{"formula": "amorphous HfO2 with 6.7 OH/nm²", "case": "reaction Hf(NO3)4 → Hf(NO3)3* + NO3* at a full inhibitor layer of acetic acid (bound by AcOH + OH* → C2H3O2* + H2O; 6.7 per nm²), less one molecule per cell,, 1.19 nm² supercell, gas pressure 10 Pa", "xc": "transition-state theory on ωB97M-V//r2SCAN+rVV10", "remark": "not checked against measurements; an unconfirmed saddle; one patch of a glass that a learned potential made; the product can fall back, so it assumes a further step that takes 1 s; with estimated vibrations", "log10 of the net rate per site in s⁻¹ at 150 °C, ignoring competing reactions": -8.1, "log10 of the net rate per site in s⁻¹ at 250 °C, ignoring competing reactions": -7.4, "log10 of the net rate per site in s⁻¹ at 350 °C, ignoring competing reactions": -8.8}
{"formula": "dried a-SiO2 with strained, exposed Si sites and 1.4 free OH/nm²", "case": "reaction [C2H6N]* + Ru(tmm)(CO)3 → [C2H6N]Ru(tmm)(CO)2* + CO (Ru(tmm)(CO)3 = tricarbonyl(trimethylenemethane)ruthenium) at a full inhibitor layer of (dimethylamino)trimethylsilane (bound by SiMe3(NMe2) → SiC3H9* + C2H6N*; 0.7 per nm²), 1.45 nm² supercell", "xc": "optB88-vdW//r2SCAN+rVV10", "remark": "not checked against measurements; one patch of a glass that a learned potential made; the slab has a lower form", "reaction energy from the separated reactants to the adsorbed products [eV]": 1.02, "overall reaction energy, separated reactants to separated products [eV]": 1.25}
{"formula": "NH/TiN(111) (1 ML, adsorbed at the next-layer N sites)", "case": "reaction Mo(CO)6 → Mo(CO)5* + CO, 0.93 nm² supercell", "xc": "r2SCAN+rVV10", "remark": "not checked against measurements", "reaction energy from the separated reactants to the adsorbed products [eV]": 0.45, "overall reaction energy, separated reactants to separated products [eV]": 0.65, "energy cost of desorbing the volatile by-product [eV]": 0.20}
{"formula": "bare W(110) surface", "case": "reaction C4H9S* → C4H9* + S* at a full inhibitor layer of butanethiol (bound by BuSH → C4H9S* + ½ H2; 6.1 per nm²), 1.48 nm² supercell", "xc": "transition-state theory on r2SCAN+rVV10", "remark": "this method missed its lab check on layers' densities and losses; with estimated vibrations", "forward Arrhenius activation energy at 250 °C [eV]": 0.44, "forward log10 A (A in s⁻¹, 250 °C)": 13.0, "base-10 logarithm of the forward rate constant in s⁻¹ at 250 °C": 8.8, "log10 of the site-normalized forward reaction rate in s⁻¹ at 250 °C, treating the reaction as irreversible": 8.8}
{"formula": "Ru(0001)-(2×2)-O (0.25 ML, hcp sites)", "case": "bis(ethylcyclopentadienyl)ruthenium adsorbed on a full inhibitor layer of butanethiol (bound by BuSH → C4H9S* + ½ H2; 5.7 per nm²), 1.76 nm² supercell, gas pressure 10 Pa", "xc": "transition-state theory on r2SCAN+rVV10", "remark": "not checked against measurements; with estimated vibrations", "lg θ_eq for molecular adsorption at 250 °C, with no reactions considered": -9.9}